Ga₄CdP₄Se in R3m, +1% uniaxial strain along [0001], other dimensions held / DD-r2SCANH / computed band gap 2.20 eV
Al₅P₃As₂ in R3m, +2.4% biaxial strain in the (0001) plane / HSE06 hybrid DFT / computed smallest direct gap 2.739 eV